Computed values

ordered Sc3Te0.5Se0.5 [Amm2, #38] was studied in r2SCAN meta-GGA, where its lattice constant a equals 8.751 Å, its lattice constant b equals 3.685 Å, its lattice constant c equals 11.16 Å, its density equals 4.395 g/cm³, its mean distance to the nearest neighbour equals 2.845 Å and its shortest distance from Sc to its first shell of neighbours equals 2.776 Å.

Within r2SCAN meta-GGA, Cs2PdTe2 [Immm, #71] is found to have a theoretical band gap of 0.96 eV.

NiAg2Cu2Ir2 [P1, #1] (P1 order with 68% unlike pairs) was studied in r2SCAN+rVV10, where its theoretical band gap equals 0.00 eV.

Within DFT (PBEsol), Sn4Ge2S3Te3 [Pm, #6] is found to have a lattice constant a of 7.190 Å, a lattice constant b of 4.159 Å, a lattice constant c of 10.41 Å, a density of 5.863 g/cm³, a mean distance to the nearest neighbour of 2.792 Å and a β of the conventional cell of 90.12 °.

Within WC, L12 Fe3Ga [Pm-3m] is found to have a theoretical band gap of 0.00 eV.

Mn3Pd4In [I4/mmm] (at 4 GPa) was studied in DFT (PBEsol) (remark: not the ground state), where its density of states within about 0.2 eV of the Fermi level equals 0.477 states/eV per atom, its spin polarisation near the Fermi level equals -34.21 %, its largest spin moment on one atom equals 3.830 μB, its magnetocrystalline anisotropy (positive for an easy axis) equals -0.078 meV/atom, its magnetocrystalline anisotropy per volume (positive for an easy axis) equals -0.852 MJ/m³ and its orbital moment of the most magnetic element equals 0.012 μB.

Within TM, MgHfTiAg [P4mm, #99] is found to have a volume of 18.9 Å³ per atom.

Zr6CN5 [C2/m, #12] (+1% uniaxial strain along [010]) was studied in vdW-DF2, where its volume equals 13.2 Å³ per atom.

Ta2NbMo5 [I4/mmm] was studied in r2SCAN meta-GGA, where its density of states within about 0.2 eV of the Fermi level equals 0.510 states/eV per atom, its shear modulus (Hill average) equals 102.0 GPa, its Young's modulus (Hill average) equals 268.8 GPa, its elastic constant C11 equals 370.3 GPa, its elastic constant C12 equals 216.0 GPa and its elastic constant C13 equals 150.7 GPa.

Cu2ZnSiS2Se2 [Fmm2, #42] was studied in DFT-LDA (remark: doubtful: it includes the strain energy of another functional's geometry), where its formation energy equals -0.44 eV per atom.

Within TASK, ferroelectric orthorhombic HfO2 is found to have a hole mass (harmonic mean over directions) of 1.954 m_e.

Within HSE06 hybrid DFT, CaAg6Ga2 [P4/mmm, #123] (remark: doubtful: the k-mesh, or the interpolation on it, may be too coarse) is found to have a density of states within about 0.2 eV of the Fermi level of 0.252 states/eV per atom.

Within r2SCAN meta-GGA, Cs2TiF2Cl4 [C2/m, #12] (remark: doubtful) is found to have a hole mass (harmonic mean over directions) of 1.835 m_e.

Within r2SCAN meta-GGA, RbBrI6 [R-3m, #166] is found to have a mean electron effective mass of 0.29 electron masses.

SrAuSn3 [I4mm, #107] was studied in r2SCAN meta-GGA, where its density equals 7.643 g/cm³, its mean distance to the nearest neighbour equals 2.926 Å, its lattice constant a equals 4.987 Å, its lattice constant c equals 11.19 Å and its mean distance from the Au site to its 5 nearest neighbours equals 2.765 Å.

Hf2SnV2Se10 [P-3m1, #164] was studied in DFT-LDA, where its bulk modulus equals 41 GPa.